Simulation summary

Calculations on Ti2Co (I4/mmm) with GGA-PBEsol (remark: doubtful) yield a net moment of 0.07 μB/atom.
Calculations on CrPO4 (Cmcm) (at 15 GPa) with revTPSS yield a net moment of 0.50 μB/atom.
With OFR2, we obtain for NdRu2CP (Cmcm) a net moment of 0.61 μB/atom.
With r²SCAN, we obtain for PtCo3Ni (R3m) a net moment of 1.31 μB/atom.
Calculations on Ni7Ga (I4/mmm) with rMS-RPBEl yield a net moment of 0.44 μB/atom.
With GGA-PBEsol, we obtain for La2YMn4Sn4 (Immm) (at 2 GPa) (remark: not the ground state) a net moment of 1.18 μB/atom.
With r²SCAN, we obtain for MnAl2Ge (Cmcm) ((010) in-plane biaxial strain of +3%, no out-of-plane cell relaxation) a net moment of 0.20 μB/atom.
Calculations on Ta2CrPd9 (P4/mmm) with GGA-PBEsol yield a net moment of 0.35 μB/atom.
With LDA, we obtain for Au7Ni2In2 (C2/m) (on the lattice of Au7Ag2In2) a net moment of 0.08 μB/atom.
With GGA-PBEsol, we obtain for TiIn2AlO6 (R3) a net moment of 0.07 μB/atom.
With rev-vdW-DF2, we obtain for VSn3S7Te (P3m1) a net moment of 0.09 μB/atom.
With r²SCAN, we obtain for Fe6Si (R-3m) (at 7.5 GPa) a net moment of 1.95 μB/atom.
With HSEsol, we obtain for CoPt2In3 (P-3m1) a net moment of 0.32 μB/atom.
Calculations on InFeTa2O8 (Cm) with r²SCAN yield a net moment of 0.42 μB/atom.
Calculations on Re3FeCo4 (I4/mmm) with PBEsol+SOC (remark: doubtful) yield a net moment of 0.37 μB/atom.
With GGA-PBEsol, we obtain for RbLiIrCl6 (P312) (in the unit cell of CsLiIrCl6) a net moment of 0.11 μB/atom.